NaSbTeO6 [R3] by r2SCAN meta-GGA → E$_f$ -1.42 eV/atom
ScMnBe$_4$ [Cmmm] by r2SCAN meta-GGA → E$_f$ -0.12 eV/atom
KVF$_3$ [C222$_1$] by r2SCAN+rVV10 → E$_f$ -3.08 eV/atom
VFeCo$_2$ [P4/mmm] by r2SCAN meta-GGA → E$_f$ -0.17 eV/atom
CdInS$_2$Cl [P3m1] by vdW-DF-cx → E$_f$ -0.78 eV/atom
ordered Rb$_{0.5}$Li$_{0.5}$H [P4/nmm] by DFT (PBE) → E$_f$ -0.26 eV/atom
Sr$_2$CaSnS$_4$ [P2/m] by r2SCAN+rVV10 → E$_f$ -1.94 eV/atom
KMn2PS [Cmcm] by r2SCAN+rVV10 → E$_f$ -0.96 eV/atom
BaHgTe$_2$ [R$\bar{3}$m] by r2SCAN+rVV10 → E$_f$ -0.95 eV/atom
I6PdRb2 [I4/m] by HSEsol → E$_f$ -0.86 eV/atom
LaMnSiO [P4/nmm] by r2SCAN meta-GGA → E$_f$ -1.77 eV/atom
LiAlAsCl$_7$ [P6$_3$mc] by r2SCAN+D4 → E$_f$ -1.45 eV/atom